First-principles data

Task: estimate the r²SCAN result for Ba2IrNbO6 (space group P4/mmm).
Answer: net magnetic moment 0.00 μB per atom

Q: What does r²SCAN give for Al$_{6}$B$_{19}$O$_{30}$N$_{5}$ (space group No. 160)?
A: The net magnetic moment is 0.00 μB per atom.

Task: estimate the r²SCAN result for pyrite-type silicon diarsenide (space group No. 205).
Answer: net magnetic moment 0.00 μB per atom

Task: estimate the r2SCAN+rVV10 result for ZrSb2 (space group Pnma).
Answer: net magnetic moment 0.00 μB per atom

Task: estimate the r²SCAN result for NaPtAg (space group No. 216).
Answer: net magnetic moment 0.00 μB per atom

Task: estimate the r²SCAN result for NaAu$_{2}$Bi (space group No. 225).
Answer: net magnetic moment 0.00 μB per atom

Task: estimate the r2SCAN+rVV10 result for Cs$_{2}$CaI$_{4}$ (space group No. 139).
Answer: net magnetic moment 0.00 μB per atom

Task: estimate the r²SCAN result for Ca$_{3}$Au$_{3}$SnP$_{2}$ (space group No. 189).
Answer: net magnetic moment 0.00 μB per atom

Task: estimate the r²SCAN result for LaPd5Al2 (space group I4/mmm).
Answer: net magnetic moment 0.00 μB per atom

Q: What does r²SCAN give for VB$_{4}$ (space group No. 71)?
A: The net magnetic moment is 0.00 μB per atom.

Q: What does r²SCAN give for Lu$_{6}$NiCu$_{5}$Si$_{6}$ (space group No. 189)?
A: The net magnetic moment is 0.00 μB per atom.

Q: What does r²SCAN give for CaBeSiO$_{4}$ (space group No. 82)?
A: The net magnetic moment is 0.00 μB per atom.

Task: estimate the r2SCAN+rVV10 result for LiSn2Se3 (space group Cmcm).
Answer: net magnetic moment 0.00 μB per atom

Task: estimate the GGA-PBE result for SrMg$_{2}$Ag (space group No. 63).
Answer: net magnetic moment 0.00 μB per atom

Q: What does r²SCAN give for B1 strontia?
A: The net magnetic moment is 0.00 μB per atom.

Q: What does r2SCAN+rVV10 give for tetragonal RbCrF$_{3}$ perovskite?
A: The net magnetic moment is 0.00 μB per atom.